Simulation summary

| crystal | case | functional | remark | thermochemical threshold energy at 0 K [eV] |
|---|---|---|---|---|
| gas-phase dissociative electron attachment e⁻ + ZnH(NEt2) → Zn(NEt2) + H⁻ | - | PBE0-D3(BJ)//ωB97X-D3(BJ) | not checked against measurements | 2.80 |
| electron-impact cracking of MnBr(CO)₅ gas to Mn(CO)₅⁺ + Br + 2e⁻ | - | PBE0-D3(BJ)//ωB97X-D3(BJ) | not checked against measurements | 10.25 |
| dissociative attachment of a free electron to InOCl (gas phase, products InO⁻ and Cl) | - | B2GP-PLYP-D3(BJ)//ωB97X-D3(BJ) | not checked against measurements | 0.88 |
| the gas-phase dissociative ionization e⁻ + TiOCl2 → TiOCl + Cl⁺ + 2 e⁻ | - | PBE0-D3(BJ)//ωB97X-D3(BJ) | not checked against measurements | 17.48 |
| the gas-phase dissociative ionization e⁻ + GeH2(OMe2) → GeH2⁺ (as loosely held pieces) + Me2O + 2 e⁻ | - | CCSD(T)//ωB97X-D3(BJ) | not checked against measurements | 9.58 |
| gas-phase dissociative electron attachment e⁻ + PdH(acac) → Pd(acac) + H⁻ | acac: acetylacetonato | ωB97M-V//ωB97X-D3(BJ) | not checked against measurements | 1.40 |
| dipolar dissociation (DD) channel e⁻ + MoO₂S → S⁻ + [MoO₂]⁺ + e⁻ (gas phase) | - | ωB97M-V//ωB97X-D3(BJ) | not checked against measurements | 10.51 |
| the gas-phase dissociative electron attachment e⁻ + IrCp(CO)(NCMe) → IrCp(NCMe)⁻ + CO | NCMe: acetonitrile | B2GP-PLYP-D3(BJ)//ωB97X-D3(BJ) | not checked against measurements; spin-contaminated | 2.34 |
| WHCl₂ + Cl⁺ + 2e⁻ channel in the electron ionization of gas-phase WHCl₃ | - | r2SCAN-D4//ωB97X-D3(BJ) | not checked against measurements | 17.46 |
| dissociative attachment of a free electron to CCl₂I (gas phase, products CClI⁻ and Cl) | - | r2SCAN-D4//ωB97X-D3(BJ) | not checked against measurements | 1.03 |
| electron-impact cracking of SiHClI gas to SiClI⁺ + H + 2e⁻ | - | B2GP-PLYP-D3(BJ)//ωB97X-D3(BJ) | not checked against measurements | 11.02 |
| gas-phase dissociative electron attachment e⁻ + SbH2(SiMe3) → SbH2 + SiMe3⁻ | - | r2SCAN-D4//ωB97X-D3(BJ) | not checked against measurements | 1.76 |
| gas-phase dissociative electron attachment e⁻ + B(vinyl)Cl2 → B(vinyl)Cl⁻ + Cl | - | r2SCAN-D4//ωB97X-D3(BJ) | not checked against measurements; a ground state's spin is unsure | 4.56 |
| gas-phase dissociative electron attachment e⁻ + BH2(NHMe) → BH(NHMe)⁻ + H | - | CCSD(T)//ωB97X-D3(BJ) | not checked against measurements | 4.50 |
| gas-phase dissociative ionization e⁻ + AlH2(SiMe3) → AlH2 + SiMe3⁺ + 2 e⁻ | - | r2SCAN-D4//ωB97X-D3(BJ) | not checked against measurements | 8.97 |
| the gas-phase dissociative electron attachment e⁻ + NiCl2 → NiCl + Cl⁻ | - | PBE0-D3(BJ)//ωB97X-D3(BJ) | not checked against measurements | 0.38 |
| electron-impact cracking of PHF₂ gas to PF₂⁺ + H + 2e⁻ | - | r2SCAN-D4//ωB97X-D3(BJ) | not checked against measurements | 12.03 |
| the gas-phase dissociative electron attachment e⁻ + W(PF3) → W + PF3⁻ | - | B2GP-PLYP-D3(BJ)//ωB97X-D3(BJ) | not checked against measurements; includes a large, rough spin-orbit shift; a ground state's spin is unsure | 1.50 |
| gas-phase DEA reaction SiFCl + e⁻ → SiCl + F⁻ | - | r2SCAN-D4//ωB97X-D3(BJ) | not checked against measurements | 2.96 |
| FeBr₂⁻ formation through loss of neutral CO in DEA to gaseous FeBr₂(CO) | - | PBE0-D3(BJ)//ωB97X-D3(BJ) | not checked against measurements | -1.43 |
| gas-phase ion-pair formation e⁻ + CH2tBu → CH3C(CH)(CH3)2⁺ (rearranged) + H⁻ + e⁻ | parent molecule: neopentyl radical | B2GP-PLYP-D3(BJ)//ωB97X-D3(BJ) | not checked against measurements | 9.21 |
| electron-induced ion-pair dissociation of gaseous Fe(CO)₄ into CO⁺ and Fe(CO)₃⁻ | - | B2GP-PLYP-D3(BJ)//ωB97X-D3(BJ) | not checked against measurements; a ground state's spin is unsure; spin-contaminated | 14.20 |
| gas-phase dissociative ionization e⁻ + HfCp(NMe2) → Hf(NMe2) + Cp⁺ + 2 e⁻ | - | B2GP-PLYP-D3(BJ)//ωB97X-D3(BJ) | not checked against measurements | 12.44 |
| gas-phase DEA reaction BCl₂(NSi₂H₆) + e⁻ → BCl(NSi₂H₆) + Cl⁻ | - | CCSD(T)//ωB97X-D3(BJ) | not checked against measurements | 1.58 |
| formation of a rearranged CF₃N⁺ ion via e⁻ + CF₃NO → CF₃N⁺ + O + 2e⁻ in the gas phase | parent molecule: trifluoronitrosomethane | r2SCAN-D4//ωB97X-D3(BJ) | - | 15.90 |
| gas-phase ion-pair formation e⁻ + HfMeCl → HfCl⁺ + CH3⁻ + e⁻ | - | B2GP-PLYP-D3(BJ)//ωB97X-D3(BJ) | not checked against measurements | 10.08 |
| gas-phase dissociative electron attachment e⁻ + Mo(O)EtCl → MoEtCl⁻ (rearranged) + O | - | ωB97M-V//ωB97X-D3(BJ) | not checked against measurements; a ground state's spin is unsure | 5.19 |
| gas-phase ion-pair formation e⁻ + AlMe(iPr) → Al(iPr)⁺ + CH3⁻ + e⁻ | - | CCSD(T)//ωB97X-D3(BJ) | not checked against measurements | 9.12 |
| the gas-phase ion-pair formation e⁻ + SiHClI → SiClI⁺ + H⁻ + e⁻ | - | PBE0-D3(BJ)//ωB97X-D3(BJ) | not checked against measurements | 10.49 |
| the gas-phase dissociative electron attachment e⁻ + Si(OMe)3(OPh) → Si(OMe)3⁻ + OPh | - | ωB97M-V//ωB97X-D3(BJ) | not checked against measurements | 3.11 |
| MoCl₅⁺ + NCO⁻ channel in the electron-impact ion-pair dissociation of gas-phase MoCl₅(NCO) | - | ωB97M-V//ωB97X-D3(BJ) | not checked against measurements | 7.24 |
| dissociative attachment of a free electron to MoO₂F₂ (gas phase, products MoOF₂⁻ and O) | - | B2GP-PLYP-D3(BJ)//ωB97X-D3(BJ) | not checked against measurements | 4.96 |